Calculated properties

| Crystal | Space group | Case | Functional | Remark | Isotropic hf interaction constant a of ⁶⁹Ga [MHz] | Dipolar hyperfine coupling T(⁶⁹Ga) (A∥ = A_iso + 2T) [MHz] |
|---|---|---|---|---|---|---|
| β-gallium oxide | C2/m, #12 | complex of substitutional Zn on the Ga site and substitutional In on the Ga site, charge 0, spin 1/2, on the Ga site with 4 O at a mean 1.84 Å and the Ga site with 6 O at a mean 2.00 Å, about Cs symmetry, nucleus: Ga with 6 O at 1.92 to 2.08 Å, 2.05 Å from the atom with the most spin, mean of 2 alike | r2SCAN on HSE06 geometries | the isotropic part lacks core polarization; in a test radical the isotropic part was over 25% off the all-electron value | -50.2 | -0.91 |
| wurtzite gallium nitride | - | complex of substitutional Li on the Ga site and substitutional Fe on the Ga site, charge -1, spin 3, about Cs symmetry, nucleus: Ga with 4 N at 1.92 to 1.95 Å, 5.23 Å from the atom with the most spin | DD-PBE0 on HSE06 geometries | a state with opposed spins is lower; not HSE06's ground state; the isotropic part lacks core polarization | -15.5 | 0.47 |